Computed values

| Formula | Symmetry | System | Method | Remark | Result |
|---|---|---|---|---|---|
| TiPtNiZn | I-4m2, #119 | (100) surface, t_film = 3.8 Å | HSE06 | doubtful | near-Fermi-level density of states (DOS, window half-width ≈ 0.2 eV) 0.323 states/eV per atom |
| HfMo3Se2Te6 | P3m1, #156 | bromine replacing tellurium (Br_Te) (site 6 of 6), 1 out of 24 | rVV10 | - | substitutional energy -1.50 eV |